Calculations on a Cu2TiTe3(1 0 0) slab (space group C2/m) (terminated by Cu over 2 Te) with DFT (r2SCAN) yield an outer atoms move out from slab middle (Cu) of -0.43 Å.

With DFT (r2SCAN), we obtain for Ga and Zr on each other's sites in Zr2Ga (space group I4/mcm) (charge: 0) an energy to exchange two nearby atoms of 2.44 eV.

With hybrid DFT (HSE06), we obtain for a random alloy of ZrSe1.939O0.061 (space group P-3m1) (remark: The cell didn't keep the structure that is given, since its atoms moved up to 0.9 Å from their sites, so its values are those of a distorted form) a gaps to the conduction edge at other points (M) of 1.20 eV.

Calculations on a ZnNiPdF6(10-10) slab (space group P-31c) (terminated by ZnF2 (out of ZnNiF4) over NiF2 (out of ZnNiF4) and Pd2F4, from the bulk band edges) with r²SCAN+U yield an electron affinity of 4.51 eV.

With r²SCAN+U, we obtain for the (10-17) surface of alpha-NaFeO2 (space group R-3m) (ending in half a plane of Na over O) an outer atoms move out from slab middle (Na) of 0.07 Å.

Calculations on a neutral Nb vacancy in Nb3Au (space group Pm-3n) (Nb-rich) with DFT (r2SCAN) (remark: Another defect let the crystal relax to a form that is 4 meV per atom lower, so the crystal may be unstable, though in a metal so small a gain may come from the sampling of k-points) yield a formation energy of 1.97 eV.

With DFT (r2SCAN), we obtain for a TbMgSn(0 0 1) slab (space group I4/mmm) (terminated by Tb over Sn) a work function of 3.17 eV.

With DFT (r2SCAN), we obtain for a cubic Laves phase LaMg2(1 1 1) slab (terminated by half a plane of Mg over La) a tensile surface stress averaged over directions of 0.1 N/m.